Calculated properties

compound	space group	case	functional	result
GeBi2Te4	R-3m	Rh substituting for Ge, 1 in 4	rev-vdW-DF2	substitution energy 0.77 eV
A15 Ti$_{3}$Pd	-	substitutional copper impurity at the palladium site, 1 in every 8 substituted	optPBE-vdW	electronic density of states near the Fermi level (within about 0.4 eV) 1.378 states/eV per atom
HfPdCu	I4mm	-	PBEsol	single-crystal elastic constant C13 121.2 GPa; single-crystal elastic constant C33 310.0 GPa; single-crystal elastic constant C44 68.23 GPa; ν$_{VRH}$ 0.335
LaPtAs	P6$_{3}$/mmc	substitutional lead impurity at the arsenic site, 1 in every 12 substituted	PET-OMat-S (machine-learned potential)	substitution energy 1.97 eV